Calculated properties

BiNiRhSbSr (P4/nmm)
functional: r2SCAN
lattice constant a: 4.616 Å
lattice constant c: 10.43 Å
density: 8.666 g/cm³
mean distance to the nearest neighbour: 2.753 Å
shortest distance from Bi to its first shell of neighbours: 2.693 Å
longest distance from Bi to its first shell of neighbours: 2.693 Å

BiGa2Sb (P-4m2)
functional: r2SCAN
lattice constant a: 4.411 Å
lattice constant c: 6.246 Å
density: 6.423 g/cm³
mean distance to the nearest neighbour: 2.689 Å